{"formula": "InZn2Y8", "sg": "#12", "xc": "r²SCAN", "closest Y–Zn contact distance [Å]": 2.97, "closest Y–In contact distance [Å]": 3.16}